Compound, Symmetry, System, Method, Remark, Result
In2Ca2O5, "Ima2, No. 46", ε_biax = -1% in the (001) plane, DFT (PBE), doubtful, harmonic mean of the directional hole effective masses 0.925 m_e
ordered CsCl0.5Br0.5, "P4mm, No. 99", -, DFT (PBEsol), doubtful, harmonic mean of the directional hole effective masses 1.855 m_e
ordered Cd0.5Zn0.5SnO3, "R3, No. 146", -, DFT (PBEsol), -, harmonic mean of the directional hole effective masses 2.511 m_e
ordered Sn0.4Ge0.6S, "C2/m, No. 12", -, vdW-DF, doubtful, harmonic mean of the directional hole effective masses 0.099 m_e
ordered InSbS1.5Te1.5, "Cm, No. 8", -, DFT (PBEsol), doubtful, harmonic mean of the directional hole effective masses 0.434 m_e
ZrSrO3, "Pnma, No. 62", "uniaxial ε_[010] = -3%, ε_⊥ = 0", DFT (r2SCAN), doubtful, harmonic mean of the directional hole effective masses 3.142 m_e
In5AlP6, Cm, "+3% uniaxial strain along [001], other dimensions held", DFT (r2SCAN), -, harmonic mean of the directional hole effective masses 0.198 m_e; E(ε) − E(0) 7.000 meV per atom; uniaxial stress (tension positive) 3.023 GPa
TiSiC2, "R3m, No. 160", -, DFT (PBE), -, harmonic mean of the directional hole effective masses 1.426 m_e